DFT results

DFT-PBE run on Ni [Fm-3m], (111) surface, 12.2 Å film finished: electronic DOS in a window of about ±0.2 eV centered on the Fermi energy = 1.802 states/eV per atom, spin polarization near EF = -80.89 %, largest on-site spin moment = 0.673 μB
DFT-PBEsol run on Th2CoN3 [Immm, no. 71], (100) surface, film thickness 5.3 Å finished: electronic DOS in a window of about ±0.2 eV centered on the Fermi energy = 0.664 states/eV per atom
DFT-PBEsol run on PtNiSi2 [Pmc21], (010) surface, 5.9 Å film finished: electronic DOS in a window of about ±0.2 eV centered on the Fermi energy = 0.635 states/eV per atom
DFT-PBE run on Hf2Ti2CN3 [R-3m, no. 166], (11-20) surface, film thickness 6.3 Å finished: electronic DOS in a window of about ±0.2 eV centered on the Fermi energy = 0.487 states/eV per atom
optB88-vdW run on beta-brass (CuZn) [Pm-3m] finished: electronic DOS in a window of about ±0.2 eV centered on the Fermi energy = 0.244 states/eV per atom, mean Fermi velocity ⟨vF⟩ = 13.80 10⁵ m/s
DFT-PBEsol run on AlCu [R-3m, no. 166], (10-10) surface, film thickness 4.0 Å finished: electronic DOS in a window of about ±0.2 eV centered on the Fermi energy = 0.476 states/eV per atom
DFT-PBE run on Fe2C [Pnnm], (001) surface, 7.0 Å film finished: electronic DOS in a window of about ±0.2 eV centered on the Fermi energy = 0.837 states/eV per atom, spin polarization near EF = -58.56 %, largest on-site spin moment = 2.237 μB
DFT-PBE run on NbVP2 [Imm2, no. 44], (010) surface, film thickness 6.6 Å finished: electronic DOS in a window of about ±0.2 eV centered on the Fermi energy = 0.653 states/eV per atom
PBE+U run on CaSb2, (010) film, about 9 Å thick, with Eu for the outermost Ca finished: electronic DOS in a window of about ±0.2 eV centered on the Fermi energy = 0.521 states/eV per atom, spin polarization near EF = 2.40 %, largest on-site spin moment = 6.736 μB
r2SCAN+D3(BJ) run on Al [Fm-3m], (311) surface, 10.9 Å film finished: electronic DOS in a window of about ±0.2 eV centered on the Fermi energy = 0.414 states/eV per atom
revPBE run on RhCo [P-6m2, no. 187], (11-20) surface, film thickness 8.0 Å finished: electronic DOS in a window of about ±0.2 eV centered on the Fermi energy = 1.340 states/eV per atom, spin polarization near EF = -34.30 %, largest on-site spin moment = 2.118 μB
DFT-PBEsol run on elemental antimony, (0001)-cut slab, ~15 Å thick, outermost Sb replaced by As finished: electronic DOS in a window of about ±0.2 eV centered on the Fermi energy = 0.170 states/eV per atom
DFT-r2SCAN run on Be3Mn [Pm-3m], (111) surface, 7.4 Å film finished: electronic DOS in a window of about ±0.2 eV centered on the Fermi energy = 0.432 states/eV per atom, spin polarization near EF = -23.18 %, largest on-site spin moment = 2.164 μB
DFT-PBEsol run on VS2 [P42/mnm], (100) surface, 11.3 Å film finished: electronic DOS in a window of about ±0.2 eV centered on the Fermi energy = 0.788 states/eV per atom
DFT-PBE run on Co2GaSn [P4/mmm, no. 123], (110) surface, film thickness 8.6 Å finished: electronic DOS in a window of about ±0.2 eV centered on the Fermi energy = 0.755 states/eV per atom, spin polarization near EF = -9.29 %, largest on-site spin moment = 0.714 μB
DFT-PBEsol run on Sr2N [R-3m] finished: electronic DOS in a window of about ±0.2 eV centered on the Fermi energy = 0.322 states/eV per atom, mean Fermi velocity ⟨vF⟩ = 4.644 10⁵ m/s
DFT (LDA) run on MoSiC2 [P6_3mc, no. 186], (11-20) surface, film thickness 6.2 Å finished: electronic DOS in a window of about ±0.2 eV centered on the Fermi energy = 0.440 states/eV per atom
DFT-PBEsol run on gold, (111)-cut slab, ~12 Å thick, outermost Au replaced by Pt finished: electronic DOS in a window of about ±0.2 eV centered on the Fermi energy = 0.593 states/eV per atom
r2SCAN+rVV10 run on TaWMoS6 [Cm, no. 8] finished: electronic DOS in a window of about ±0.2 eV centered on the Fermi energy = 0.280 states/eV per atom
AM05 run on MgAl4 [C2/m, no. 12], (001) surface, film thickness 12.5 Å finished: electronic DOS in a window of about ±0.2 eV centered on the Fermi energy = 0.404 states/eV per atom
DFT-PBEsol run on TaVN2 [P-6m2, no. 187] (remark: doubtful) finished: electronic DOS in a window of about ±0.2 eV centered on the Fermi energy = 0.088 states/eV per atom
WC run on TiAl4 [C2/m, no. 12], (100) surface, film thickness 10.9 Å finished: electronic DOS in a window of about ±0.2 eV centered on the Fermi energy = 0.546 states/eV per atom
DFT-PBEsol run on TiMoSi4 [F222, no. 22], (110) surface, film thickness 6.1 Å finished: electronic DOS in a window of about ±0.2 eV centered on the Fermi energy = 0.617 states/eV per atom
BLYP run on ScTaAl2 [Pmn2_1, no. 31], (100) surface, film thickness 7.6 Å finished: electronic DOS in a window of about ±0.2 eV centered on the Fermi energy = 0.845 states/eV per atom
DFT-PBE run on Nb [Im-3m], (001) surface, 6.6 Å film finished: electronic DOS in a window of about ±0.2 eV centered on the Fermi energy = 1.796 states/eV per atom
DFT-PBEsol run on TaTiRu2 [P4/mmm, no. 123] finished: electronic DOS in a window of about ±0.2 eV centered on the Fermi energy = 0.833 states/eV per atom, mean Fermi velocity ⟨vF⟩ = 2.957 10⁵ m/s
DFT-PBEsol run on HfTiN2 [P4/nmm], (100) surface, 7.8 Å film finished: electronic DOS in a window of about ±0.2 eV centered on the Fermi energy = 0.533 states/eV per atom
RPBE run on pyrite-type palladium diselenide, (001) surface, film thickness 12.2 Å finished: electronic DOS in a window of about ±0.2 eV centered on the Fermi energy = 0.454 states/eV per atom
DFT-PBEsol run on tantalum(IV) carbide, (110)-cut slab, ~8 Å thick, outermost Ta replaced by W finished: electronic DOS in a window of about ±0.2 eV centered on the Fermi energy = 0.568 states/eV per atom
DFT-PBE run on rhenium [P6_3/mmc, no. 194], (0001) surface, film thickness 4.5 Å finished: electronic DOS in a window of about ±0.2 eV centered on the Fermi energy = 0.948 states/eV per atom
DFT-r2SCAN run on elemental tin [Fm-3m, no. 225] finished: electronic DOS in a window of about ±0.2 eV centered on the Fermi energy = 0.507 states/eV per atom, mean Fermi velocity ⟨vF⟩ = 15.74 10⁵ m/s
r2SCAN+rVV10 run on TiMo2RuN2 [Imm2, no. 44], (100) surface, film thickness 4.2 Å finished: electronic DOS in a window of about ±0.2 eV centered on the Fermi energy = 0.800 states/eV per atom